First-principles data

[GGA-PBEsol] BiS3SeTl2Y (#6): theoretical band gap = 0.5 eV
[PET-OMAD-S (machine-learned potential)] Zr3VC2N2 (P-6m2): volume = 11 Å³/atom
[optB86b-vdW] Au3BaGa (#107) (remark: doubtful: it includes the strain energy of another functional's geometry): energy of formation = -0.6 eV/atom
[r2SCAN meta-GGA] Ag2GeSe4Zn (#121): lowest optical phonon at the zone centre (negative if imaginary) = 35.50 cm⁻¹
[rSCAN] silicon (#11), at 2 GPa: theoretical band gap = 0.4 eV; vs experiment: Si (phase not stated) at ambient pressure: band gap 1.12 eV (near room temperature)
[HSE06 hybrid DFT] GeSiSn2 (#25), at 0.5 GPa: theoretical band gap = 0.0 eV
[GW (G₀W₀@HSE06)] AlN3Sc2 (#71): theoretical smallest direct gap = 3.175 eV
[DD-RSH-CAM] Br6CsLaNa2 (#146): theoretical band gap = 7.3 eV
[GGA-PBEsol] FrI3Mg (#194): bulk modulus = 12 GPa
[HSE06 hybrid DFT] potassium bismuth tungstate (#82), at the lattice parameters of AgBiW2O8: theoretical band gap = 4.2 eV
[r2SCAN+SOC] HgW8 (#139): volume = 16 Å³/atom
[HLE17] Al2S2Te (C2/m): hole mass (harmonic mean over directions) = 0.424 m_e
[r2SCAN meta-GGA] K2Li2SnTe4 (#21) (remark: without LO-TO splitting): top optical phonon = 325 cm-1
[r2SCAN meta-GGA] As6In8PSb (#160): lowest optical phonon at the zone centre (negative if imaginary) = 22.02 cm⁻¹, mean lattice thermal conductivity at 300 K = 12.64 W/(m K), lattice thermal conductivity across the c axis at 300 K = 13.48 W/(m K), lattice thermal conductivity along the c axis at 300 K = 10.97 W/(m K), mean lattice thermal conductivity at 300 K with a single isotope of each element = 12.68 W/(m K)
[HSE06 hybrid DFT] Mg2P3SbSi2 (#5): theoretical band gap = 1.6 eV
[HLE16] AuGaMg2S4 (#121): mean electron mass = 0.31 m_e
[GGA-PBEsol] B2CoMn2 (#65): volume = 9 Å³/atom
[TM] Au3MnS4 (#121): volume = 21 Å³/atom
[GGA-PBEsol] MoTa10W (#12), (001) plane strained biaxially by +0.75%: lowest optical phonon at the zone centre (negative if imaginary) = 67.61 cm⁻¹
[GGA-PBEsol] Y6Pt3Al2Ga (C2): bulk modulus = 84 GPa
[HSE06 hybrid DFT] Ta4ZrNbW2Co4 (Amm2), +0.75% biaxial strain in the (001) plane: density of states within about 0.4 eV of the Fermi level = 0.626 states/eV per atom, energy relative to the unstrained cell = 1.178 meV/atom, mean in-plane stress, positive in tension = 1.542 GPa
[mBEEF] Sr2Ru4Si2AsP (Amm2), -3% uniaxial strain along [010]: volume = 18 Å³/atom
[AM05] CaPd2SrZn (#44): volume = 22 Å³/atom
[r2SCAN+rVV10] Fe2I6Pb (#12), at the lattice parameters of PbMn2I6 (remark: without LO-TO splitting): top optical phonon = 161 cm-1